Calculated properties

| Formula | Space group | Case | Functional | Remark | Result |
|---|---|---|---|---|---|
| Ca3In2Ga | Cmmm | - | r2SCAN+rVV10 | - | formation energy from the elements -0.54 eV per atom |
| TiZrGe | P4/nmm | same cell size and shape as TiVGe | r2SCAN meta-GGA | - | resistivity ρ at 300 K 25.5 μΩ-cm |
| anti-CdCl2-type diyttrium carbide | - | under biaxial strain of +0.8% in the (0001) plane | DFT-LDA | without LO-TO splitting | ω_max(Γ) 394 1/cm |
| Ti2CuAl3 | R-3m | - | HSE06 hybrid DFT | - | bulk modulus 124 GPa |
| NbVWSi6 | Fmm2 | - | DFT (PBEsol) | without LO-TO splitting | ω_max(Γ) 412 1/cm |
| LaZn3Si | P4mm | - | revTPSS | - | average DOS within approximately ±0.2 eV of the Fermi level 0.320 states/eV per atom |
| SnSTe | I212121 | [100] axis strained uniaxially by -3% | DFT (PBEsol) | without LO-TO splitting | ω_max(Γ) 314 1/cm |
| TaNi2B2 | I4/mmm | same cell size and shape as HfNi2B2 | DFT-LDA | - | average DOS within approximately ±0.2 eV of the Fermi level 0.630 states/eV per atom |
| ullmannite-type IrSbSe | P213 | - | r2SCAN meta-GGA | - | total (electronic + ionic) dielectric constant 20.4 |
| Ba2Ga3Si | P6/mmm | under biaxial strain of -2% in the (11-20) plane | PET-OMat-S (machine-learned potential) | - | volume per atom 27.5 Å³ per atom |
| Sr4Mg4Si3Ge | Pm | - | r2SCAN meta-GGA | - | formation energy from the elements -0.51 eV per atom |
| titanium diselenide | Fd-3m | - | PBEsol+DMFT | - | highest long-lived on-site d-electron moment in the paramagnetic (PM) phase 0.037 μ_B; largest instantaneous d-shell magnetic moment 1.410 μ_B |